First-principles data

According to r²SCAN, Be4PaN4 (space group I4/m) (remark: the magnetic order is undecided) has a largest local moment of 0.53 Bohr magnetons, a μ_0M_s of 0.12 T and an energy of the lowest non-ferromagnetic order relative to the ferromagnetic state of 0.0 meV per magnetic atom.

According to r²SCAN, the (0001) Ru3Pt2 surface (space group R-3m, #166) (remark: on the first side of (0001), next to Pt) has a r2SCAN activation energy for dissociation of adsorbed H2O of 1.00 eV, a kinetic barrier to dissociative adsorption of H2O gas with the r2SCAN meta-GGA of 0.74 eV, a dissociative chemisorption energy of H2O with fragments on neighbouring sites at the r²SCAN level of 0.55 eV and an energy of the H2O dissociation transition state with the r2SCAN functional of 0.74 eV.

At the RPBE level, the (101) surface of Mg3Rh2Cu2CdSb4 (space group Pm) shows a DFT-RPBE adsorption energy E_ads of H of -0.37 eV.

At the r²SCAN level, AgCu2NbTe4 (space group P-42m, #111) shows a magnetization M of 0.0 μB per atom.

According to PBEsol, the (01-12) KTh2Te2Se surface (space group P-3m1, #164) has a surface energy of 0.5 J/m2.

According to r²SCAN, Co3Ir4 (space group P63/m, #176) has a V/N of 13 Å^3/atom.

At the r²SCAN level, ordered Hf0.5Zr0.5O2 (space group P21/c, #14) shows a formation energy of -3.7 eV atom⁻¹.

At the r2SCAN+rVV10 level, MgZn8As2Se4S2 (space group Imm2, #44) shows a shear elastic modulus of 31 GPa and a Young's modulus of elasticity of 81 GPa.

At the r2SCAN+rVV10 level, Cs2Te2 (space group Pbam, #55) shows a computed bandgap of 1.3 eV.

According to r²SCAN, the (321) Co3CuAl4 surface (space group Im-3m, #229) has a surface energy of 2.2 J/m2.

At the HSE06 with spin-orbit coupling level, Mg2HgSe3 (space group Cc) shows a computed bandgap of 2.1 eV.

According to r2SCAN+rVV10, Zn5In2Sn5N12 (space group Cm, #8) has a bulk modulus of 149 GPa.